Simulation summary

According to HSE06, N on O's site next to P on Si's site in α-quartz SiO2 (space group P3221) (charge +1, spin 1/2, about C1 symmetry, nucleus: O with 1 P at 1.53 Å and 1 Si at 1.67 Å, 2.52 Å from the atom with the most spin) has a principal ¹⁷O hyperfine value (smallest in size) of -8.57 MHz, a principal ¹⁷O hyperfine value (middle in size) of -8.74 MHz, a principal ¹⁷O hyperfine value (largest in size) of -31.6 MHz and a core-polarization part of the isotropic ¹⁷O hyperfine coupling of 5.71 MHz.

At the r2SCAN on r2SCAN+rVV10 geometries level, the adsorbed product of the step O-H* + Hf(NEtMe)4 → O-Hf(NEtMe)3* + HNEtMe on hydroxylated monoclinic HfO2(001) surface (7.6 bridging OH/nm²) (coverage 0.95 per nm²) (remark: the product may have lower forms) shows a shift of the vacuum level by the adsorbate (relative to the adsorbate-free surface) of -0.52 eV.